YTaC2 in R-3m by DFT (r2SCAN) -> net spin moment 0.00 μ_B/atom
MgSO4 in R-3c by DFT (r2SCAN) -> formation energy from the elements -2.10 eV/atom [observed: MgSO4 (phase not stated): formation enthalpy = -1278 kJ/mol (298 K)]